DFT results

Pt6SiGe2 (P-6)
functional: SevenNet-0 (machine-learned potential)
remark: doubtful: the cell and its end members may not have kept one structure
energy of mixing from Pt2Ge and Pt2Si in the P-62m structure: 4.221 meV/atom